When CuBO3 (#62) (temperature: 100) is calculated with HSE, the lattice thermal conductivity along c at 100 K by the Boltzmann equation in HSE06 is 15.12 W/(m K).